Within ωB97X-D3(BJ), gaseous Mo(NMe2)2 (name: bis(dimethylamido)molybdenum) is found to have a zero-point energy of 4.448 eV.

gaseous Hf(NMe2)(OH)⁺ (doublet, cation of: (dimethylamido)(hydroxo)hafnium) was studied in ωB97X-D3(BJ), where its zero-point energy equals 2.604 eV.

Within ωB97X-D3(BJ), gaseous Fe(CO)3(CNMe)⁺ (doublet, cation of: tricarbonyl(methyl isocyanide)iron) (remark: a ground state's spin is unsure) is found to have a zero-point energy of 2.003 eV.

Within ωB97X-D3(BJ), gaseous IrI(CO)3⁺ (doublet, cation of: tricarbonyliodoiridium) is found to have a zero-point energy of 0.716 eV, a lowest harmonic wavenumber of 54 cm-1 and a highest harmonic wavenumber of 2322 cm-1.